Formula; Symmetry; Case; Method; Remark; Maximum site-projected spin moment [Bohr magnetons]
orthorhombic Sn4Sr8PO15; Cmm2; -; MS0; -; 0.350
monoclinic InMgF5; C2/c; neutral vacancy on the F sublattice (V_F) (site 1 of 3), 28-atom cell; PBEsol+D3; doubtful: differences from other cells or methods may come from unequal k-meshes, smearings or other settings; 0.469
MgTa2O6; P42/mnm; Mn substituting for Mg, 1 in 4; r²SCAN; doubtful: differences from other cells or methods may come from unequal k-meshes, smearings or other settings; 4.277
Ga2ZnV; -; (100) slab, about 9 Å thick, with Ti for the outermost V; HSE06; doubtful; 1.880
rock-salt SrO; Fm-3m; As substituting for O, 1 in 16; optPBE-vdW; -; 0.314
monoclinic cerium niobate; -; substitutional Cr on the Nb site (Cr_Nb), 1 in 4; PBEsol; doubtful; 2.123
LiTiSi2O6; C2/c; (001) surface, 5.0 Å film; r²SCAN; -; 0.136
monoclinic Cr2CaO6; C2/m; -; PBEsol+U; -; 1.149
cubic potassium hexafluoromanganate(IV); Fm-3m; -; PBEsol; -; 2.487
monoclinic tritin tetroxide; P21/c; substitutional Ta on the Sn site (Ta_Sn) (3-fold site), 1 in 12; MS-B86bl; doubtful: differences from other cells or methods may come from unequal k-meshes, smearings or other settings; 0.441
Cu2CoSnSe4; I-42m; -; LDA; -; 1.451
LiLa2FeO6; R-3; W substituting for Fe, 1 in 4; r2SCAN+rVV10; "not the ground state; doubtful: the run may have ended in a false, metastable or unconverged electronic or spin state"; 2.214